When a (10-10)-oriented surface of V2AlC MAX phase (12.6 Å thin film) is calculated with r2SCAN meta-GGA (remark: doubtful: it includes the strain energy of another functional's geometry), the surface formation energy is 3.27 J m⁻².
When a (101)-oriented surface of TiSb2 (space group No. 140) (6.5 Å thin film) is calculated with DFT (PBEsol), the surface formation energy is 1.09 J m⁻².
When a (110)-oriented surface of TaNiSi (space group No. 216) (4.0 Å thin film) is calculated with PET-OMat-S (machine-learned potential), the surface formation energy is 1.88 J m⁻².
We ran DFT (PBEsol) on a (110)-oriented surface of TiRuNiAl (space group No. 99) (4.3 Å thin film) and found that its surface formation energy is 2.12 J m⁻².
We ran DFT-LDA on the (010) surface of HfZrO4 (space group Pc) (15.0 Å film) and found that its surface formation energy is 2.17 J m⁻².
We ran PET-OMat-S (machine-learned potential) on a (100)-oriented surface of ordered Ga0.2Al0.8As (space group No. 44) (4.1 Å thin film) and found that its surface formation energy is 0.55 J m⁻².
We ran SCAN on a (110)-oriented surface of Nb (11.5 Å thin film) (remark: doubtful: it includes the strain energy of another functional's geometry) and found that its surface formation energy is 2.18 J m⁻². In experiments on Nb (Im-3m), the mean surface energy is 2.1 J/m² (high temperature, near melting point).
We ran LDA+U on the (001) surface of TiGe2O6 (space group C2) (5.8 Å film) (remark: doubtful: it includes the strain energy of another functional's geometry) and found that its surface formation energy is 1.36 J m⁻².